Simulation summary

| crystal | symmetry | system | method | remark | formation energy per atom [eV per atom] |
|---|---|---|---|---|---|
| TaVSi4 | P4/nmm | 2 + 2 superlattice | BLYP | doubtful: it includes the strain energy of another functional's geometry | -0.01 |
| CdHgZn4Se2Te4 | C222 | 2 + 2 superlattice | HSE06 | - | -0.45 |
| NdPt2Ge2 | I4/mmm | - | MACE-MPA-0 (machine-learned potential) | - | -0.85 |
| AgAuCuS₂ | P4/mmm | SL with (m, n) = (1, 1) | PBEsol | - | 0.00 |
| AuCuNi₆ | P2/m | SL with (m, n) = (1, 1) | MACE-MPA-0 (machine-learned potential) | - | 0.10 |
| MnFe | Pm-3m | - | OFR2 | - | 0.08 |
| Rb2InGaAs2H2 | P3m1 | 3 + 3 superlattice | optB88-vdW | doubtful: it includes the strain energy of another functional's geometry | -0.46 |
| ZrPdPtSi2 | I-4m2 | - | LDA | - | -0.88 |